Calculated properties

At the DFT-LDA level, Si on the C site (next to 3 Mo and 3 Ta) in trigonal Ta3MoC2 (P3m1, No. 156) (1 of 8 replaced) shows a density of states within about 0.4 eV of the Fermi level of 0.395 states/eV per atom.
At the hybrid DFT (HSE06) level, In on the Sn site in cubic Rh3Sn (Pm-3m, No. 221) (1 of 8 replaced) shows a density of states within about 0.4 eV of the Fermi level of 0.564 states/eV per atom.